[r²SCAN] FePt3 (space group P4/mmm), W_Pt defect (site 2 of 2), 1 out of 24 (remark: doubtful: it includes the strain energy of another functional's geometry): substitution energy = 0.11 eV
[rVV10] BiTeSe4 (space group P-1), Pb_Bi defect, 1 out of 6: substitution energy = 0.23 eV
[GGA-PBEsol] HfTi2Al4 (space group I4/mmm), In_Al defect, 1 out of 16: substitution energy = 0.54 eV
[HSE] Sr2Ag2ZrS5 (space group C2/m), Zr_Sr (q = 0) defect, 30 atoms per supercell: calculated gap between filled and empty levels = 0.896 eV